Simulation summary

According to r2SCAN, Y2Ir3Ge (R-3m) has a unscreened plasma energy of free electrons of 4.38 eV, a least unscreened plasma energy over polarisations of 3.68 eV, a lowest plasmon of 14.20 eV, a sunlight absorbed by an opaque piece of 39 %, a daylight through a 10 nm film of 21 % and a width of hyperbolic range of 0.00 eV.

At the r2SCAN level, Zr4AlC2Bi (P-6m2) shows a unscreened plasma energy of free electrons of 4.15 eV, a least unscreened plasma energy over polarisations of 1.85 eV, a lowest plasmon of 16.62 eV, a plasmonic quality −ε1/ε2 at 633 nm of 0.05, a sunlight absorbed by an opaque piece of 44 % and a daylight through a 10 nm film of 30 %.

According to r2SCAN, SrIrCuSi2 (I-4m2) has a unscreened plasma energy of free electrons of 5.07 eV, a least unscreened plasma energy over polarisations of 4.85 eV, a lowest plasmon of 15.77 eV, a plasmonic quality −ε1/ε2 at 633 nm of 0.88, a sunlight absorbed by an opaque piece of 41 % and a daylight through a 10 nm film of 55 %.

At the r2SCAN level, Mg2IrCu (Fm-3m) shows a unscreened plasma energy of free electrons of 6.34 eV, a lowest plasmon of 15.06 eV, a plasmonic quality −ε1/ε2 at 633 nm of 0.84, a sunlight absorbed by an opaque piece of 28 %, a daylight through a 10 nm film of 32 % and a mean interband ε2 from 800 to 2500 nm of 38.